DFT results

Task: estimate the SevenNet-l3i5 (machine-learned potential) result for chlorine replacing sulfur in 2H-NbS2 (1-in-16 replacement) (remark: doubtful: it includes the strain energy of another functional's geometry).
Answer: substitution energy -0.53 eV

Task: estimate the SCAN+rVV10 result for Ba2Pt2Al(10-10) surface (space group R-3m, #166) (thickness t = 5.0 Å) (remark: doubtful: the cells may differ in a second way, such as a distortion that only some of them made, so their differences needn't come from the stated change).
Answer: density of states within about 0.2 eV of the Fermi energy 0.549 states/eV per atom

Task: estimate the PET-OMat-S+D3(BJ) (machine-learned potential) result for Ca2MgSe3 (space group Immm, #71).
Answer: average volume per atom 23.6 Å³/atom

Q: What does DFT-PBEsol give for Cs5CuAs2 (space group R-3m, #166)?
A: The hole effective mass mh* harmonically averaged over directions is 0.710 m_e, the Voigt–Reuss–Hill shear modulus is 6.38 GPa, the Young's modulus E in the Hill approximation is 17.00 GPa, the elastic stiffness constant C11 is 30.67 GPa and the elastic stiffness constant C12 is 13.96 GPa.